According to DFT (LDA), Bi₄S₃SeTe₂ (R3m) has a reciprocal of the direction-averaged inverse hole effective mass of 0.201 m0.

According to DFT-PBEsol, Cs₂OsO₂Br₄ (C2/m) has a reciprocal of the direction-averaged inverse hole effective mass of 2.551 m0.